YMg₂PaS₆ (R3) by DFT (r2SCAN) -> ΔE(VB1–VB2) 0.01 eV
ordered KNa₀.₅Li₀.₅S (Ibam) by DFT (r2SCAN) -> ΔE(VB1–VB2) 0.00 eV